Calculated properties

According to AM05, InGa$_{2}$Sb$_{3}$As$_{6}$ in P3m1, trigonal (lattice fixed to that of InGa$_{2}$Al$_{3}$As$_{6}$) has a near-Fermi-level density of states (DOS, window half-width ≈ 0.4 eV) of 0.394 states/eV per atom.
At the hybrid DFT (HSE06) level, Cu3SbSe4 in Fmm2 shows a near-Fermi-level density of states (DOS, window half-width ≈ 0.4 eV) of 0.114 states/eV per atom.
At the r²SCAN-L level, Pd$_{2}$AgSn in Pmmm, orthorhombic shows a near-Fermi-level density of states (DOS, window half-width ≈ 0.4 eV) of 0.480 states/eV per atom.
At the optB88-vdW level, AuBi$_{2}$F$_{8}$ in C2/m, monoclinic shows a near-Fermi-level density of states (DOS, window half-width ≈ 0.4 eV) of 0.089 states/eV per atom.